Simulation summary

formula	symmetry	theory	formation energy [eV/atom]
Au5Ge2As3	I4/mmm, No. 139	r2SCAN+rVV10	0.13